With r2SCAN+rVV10, we obtain for orthorhombic Ac4GaCl5 (space group Immm) a volume of 33.0 Å³ per atom.

With DFT-r2SCAN, we obtain for CrRhPd2 (space group P4/mmm) a volume of 14.4 Å³ per atom.

Calculations on orthorhombic MgZr5Ir6 (space group Immm) with DFT-r2SCAN yield a volume of 17.3 Å³ per atom.

Calculations on tetragonal Sr2CaRh4Sb3 (space group P-4m2) with DFT-r2SCAN yield a volume of 22.4 Å³ per atom.